Simulation summary

crystal & case & theory & remark & result \\
\hline
a-Si3N4 with 4.3 NH2/nm² and 4.3 NH/nm² & RuO4 adsorbed on a full inhibitor layer of acetic acid (bound by AcOH + NH2* → C2H3O2* + NH3; 4.3 per nm²), cell footprint 1.16 nm², gas pressure set to 10 Pa & transition-state theory on HSE06-D3(BJ)//r²SCAN+rVV10 & not checked against measurements; one patch of a glass that a learned potential made; the slab has a lower form; with estimated vibrations & log₁₀ of the equilibrium fractional surface coverage of the undissociated molecule at 250 °C, reactions excluded -5.9 \\
bare W(110) & HfCl4 adsorbed on a full inhibitor layer of (dimethylamino)trimethylsilane (bound by SiMe3(NMe2) → SiC5H14N* + ½ H2; 2.0 per nm²), 1.48 nm² cell, gas at 10 Pa & transition-state theory on r²SCAN+rVV10 & not checked against measurements; it binds more strongly between the inhibitors; with estimated vibrations & log₁₀ of the equilibrium fractional surface coverage of the undissociated molecule at 250 °C, reactions excluded -9.7 \\
amorphous Al2O3 surface bearing 7.2 OH groups per nm² & Mo(CO)6 adsorbed on a full inhibitor layer of 2,2,6,6-tetramethyl-3,5-heptanedione (enol) (bound by Hthd + OH* → C11H19O2* + H2O; 1.8 per nm²), less one molecule per cell,, cell footprint 1.11 nm², gas pressure set to 10 Pa & transition-state theory on HSE06-D3(BJ)//r²SCAN+rVV10 & not checked against measurements; one patch of a glass that a learned potential made; the slab has a lower form; with estimated vibrations & log₁₀ of the equilibrium fractional surface coverage of the undissociated molecule at 250 °C, reactions excluded -5.8 \\
clean Ru(0001) & HfCl4 adsorbed on a full inhibitor layer of pentanenitrile (bound by BuCN → C5H8N* + ½ H2; 2.5 per nm²), cell footprint 1.57 nm², gas pressure set to 10 Pa & transition-state theory on rev-vdW-DF2//r²SCAN+rVV10 & not checked against measurements; the inhibitors move aside, over an unknown barrier; with estimated vibrations & log₁₀ of the equilibrium fractional surface coverage of the undissociated molecule at 250 °C, reactions excluded 0.0 \\
Si0.5Ge0.5(100)(2×1) at 1 ML H coverage (one H on each dimer atom) & methylsilane adsorbed, cell footprint 1.22 nm², gas pressure set to 10 Pa & transition-state theory on optB88-vdW//r²SCAN+rVV10 & not checked against measurements; one random arrangement of the alloy & log₁₀ of the equilibrium fractional surface coverage of the undissociated molecule at 250 °C, reactions excluded -8.2 \\
clean Cu(111) & tetrakis(dimethylamido)hafnium adsorbed on a full inhibitor layer of hexanethiol (bound by HexSH → C6H13S* + ½ H2; 6.1 per nm²), cell footprint 1.48 nm², gas pressure set to 10 Pa & transition-state theory on optB88-vdW//r²SCAN+rVV10 & not checked against measurements; with estimated vibrations & log₁₀ of the equilibrium fractional surface coverage of the undissociated molecule at 250 °C, reactions excluded -10.0 \\
amorphous HfO2 surface bearing 6.7 OH groups per nm² & (cyclopentadienyl)tris(dimethylamido)hafnium adsorbed on a full inhibitor layer of hexanethiol (bound by HexSH + OH* → C6H13S* + H2O; 4.2 per nm²), less one molecule per cell,, cell footprint 1.19 nm², gas pressure set to 10 Pa & transition-state theory on rev-vdW-DF2//r²SCAN+rVV10 & not checked against measurements; one patch of a glass that a learned potential made; the reference layer relaxed to a lower form; with estimated vibrations & log₁₀ of the equilibrium fractional surface coverage of the undissociated molecule at 250 °C, reactions excluded -8.0 \\
clean Co(0001) & tetrakis(dimethylamido)hafnium adsorbed on a full inhibitor layer of aniline (bound by aniline → C6H6N* + ½ H2; 2.0 per nm²), less one molecule per cell,, cell footprint 1.47 nm², gas pressure set to 10 Pa & transition-state theory on rev-vdW-DF2//r²SCAN+rVV10 & not checked against measurements; it binds more strongly between the inhibitors; rates may be too high at low temperature; with estimated vibrations & log₁₀ of the equilibrium fractional surface coverage of the undissociated molecule at 250 °C, reactions excluded -6.0 \\
methylated amorphous SiO2 (a model of SiOCH), with 2.8 Si-CH3 and 1.4 OH per nm² & bis(cyclopentadienyl)ruthenium adsorbed on a full inhibitor layer of butylphosphonic acid (bound by BuPO3H2 + OH* → PC4H10O3* + H2O; 0.7 per nm²), 1.45 nm² cell, gas at 10 Pa & transition-state theory on optB88-vdW//r²SCAN+rVV10 & not checked against measurements; one patch of a glass that a learned potential made; the slab may have a lower form; with estimated vibrations & log₁₀ of the equilibrium fractional surface coverage of the undissociated molecule at 250 °C, reactions excluded -4.3 \\
clean Mo(110) & MoO2Cl2 adsorbed on a full inhibitor layer of butanal (bound by butanal → C4H7O* + ½ H2; 5.9 per nm²), cell footprint 1.54 nm², gas pressure set to 10 Pa & transition-state theory on r²SCAN+rVV10 & not checked against measurements; it binds more strongly between the inhibitors; the adsorbed precursor is ionized, so this holds only at about one per cell; with estimated vibrations & log₁₀ of the equilibrium fractional surface coverage of the undissociated molecule at 400 °C, reactions excluded -7.9 \\
w-CoO(0001) with a bridging OH density of 5.7 × 10¹⁴ cm⁻² (Co native oxide model) & MoO2Cl2 adsorbed on a full inhibitor layer of acetic acid (bound by AcOH + OH* → C2H3O2* + H2O; 5.7 per nm²), less one molecule per cell,, cell footprint 1.40 nm², gas pressure set to 10 Pa & transition-state theory on optB88-vdW//r²SCAN+rVV10 & not checked against measurements; this method nearly closes the oxide's gap; with estimated vibrations & log₁₀ of the equilibrium fractional surface coverage of the undissociated molecule at 400 °C, reactions excluded -0.1 \\
amorphous Ta2O5 with 4.7 OH per nm², carrying the product of O-H* + Ru(EtCp)2 → O-Ru(EtCp)* + EtCpH & H2 adsorbed, 1.27 nm² cell, gas at 10 Pa & transition-state theory on optB88-vdW//r²SCAN+rVV10 & not checked against measurements; one patch of a glass that a learned potential made; the adsorbed molecule has a nearly broken bond; the slab has a lower form & log₁₀ of the equilibrium fractional surface coverage of the undissociated molecule at 250 °C, reactions excluded -7.4 \\
clean TiN(100) & MoCl5 adsorbed on a full inhibitor layer of benzenethiol (bound by PhSH → C6H5S* + ½ H2; 2.8 per nm²), less one molecule per cell,, cell footprint 1.78 nm², gas pressure set to 10 Pa & transition-state theory on optB88-vdW//r²SCAN+rVV10 & not checked against measurements; the inhibitors move aside, over an unknown barrier; with estimated vibrations & log₁₀ of the equilibrium fractional surface coverage of the undissociated molecule at 400 °C, reactions excluded 0.0 \\
hydroxylated ZrO2(-111) in the monoclinic phase, with 4.5 bridging OH/nm² & MoOCl4 adsorbed, cell footprint 1.33 nm², gas pressure set to 10 Pa & transition-state theory on optB88-vdW//r²SCAN+rVV10 & not checked against measurements; includes a rearrangement of the surface & log₁₀ of the equilibrium fractional surface coverage of the undissociated molecule at 250 °C, reactions excluded 0.0 \\